Calculated properties

At the LDA level, NaCl (sodium chloride) in P6₃/mmc shows an energy relative to the rock-salt phase of 61.83 meV atom⁻¹. According to CHGNet 0.3.0 (machine-learned potential), CuPt-ordered Ga₀.₅Al₀.₅As ([0001] axis strained uniaxially by -1.5%) has an elastic strain energy of 0.694 meV atom⁻¹ and a uniaxial tensile stress (negative in compression) of -0.518 GPa. At the PBEsol level, WN in P63/mmc shows a θD from elastic constants of 421.4 K. According to PBEsol, Fe₂PtPd₃Ni₂ in Amm2 (same cell size and shape as Fe₂CoPd₃Ni₂) has a calculated electronic band gap of 0.00 eV. As measured, Fe (Im-3m) has a = 2.866 Å (bcc, polycrystal, 298 K, high-purity vacuum-melted iron) and a density of 7870 kg/m³ (at STP). At the PBEsol level, bcc iron in Im3̄m (bcc starting configuration) shows a unit cell dimension a of 2.788 angstrom, a density of 8.559 g/cm^3, a mean distance to the closest neighbouring atom of 2.414 angstrom and a minimum distance from Fe to any other atom of 2.414 angstrom. At the WC level, PbZnSSe in P3m1 (pressure: 4 GPa) shows a calculated electronic band gap of 0.50 eV. As measured, ScN (rock-salt, Fm-3m) has a smallest direct gap of 2.1 eV. At the LDA level, h-scandium nitride in P6₃/mmc shows a calculated direct band gap of 1.008 eV. According to LDA, HFeS2 in P-1 (at 6 GPa) has a mean atomic volume of 11.6 Å3/atom. Experimentally, K3MoF6 ((NH4)3FeF6 type, Fm-3m) at ambient pressure has a = 8.784 Å (single crystal, X-ray diffraction) and a density of 3.23 g/cm³. At the PBEsol level, K₃MoF₆ (potassium hexafluoromolybdate(III)) in Fm3̄m (pressure: 15 GPa) shows a unit cell dimension a of 8.352 angstrom, a density of 3.731 g/cm^3, a mean distance to the closest neighbouring atom of 2.187 angstrom, a shortest bond length from F to its first coordination sphere of 1.964 angstrom, a maximum distance from F to its first-shell neighbors of 1.964 angstrom and a volumetric change of -19.39 %. According to LDA, tetragonal thallium monosulfide in I4/mcm (remark: without LO-TO splitting) has an ω_max(Γ) of 302 cm⁻¹. According to r2SCAN, ordered Ga₀.₅Al₀.₅As₀.₅P₀.₅ in Cm has an orientationally averaged effective hole mass (harmonic average) of 0.255 m0. According to PBE, MnZn2Te3 in Cm has a unit cell dimension a of 7.611 angstrom, a unit cell dimension b of 13.22 angstrom, a cell length c of 4.367 angstrom, a density of 5.245 g/cm^3, a mean distance to the closest neighbouring atom of 2.682 angstrom and a lattice parameter β (conventional cell) of 125.0 degrees.